With r²SCAN+rVV10, we obtain for GaCdSbTe (R3m) an elastic shear modulus of 23 GPa and a modulus of elasticity of 58 GPa.
With DFT-r2SCAN, we obtain for Gd₃Sb₅O₁₂ (I-43m) an elastic shear modulus of 45 GPa and a modulus of elasticity of 110 GPa.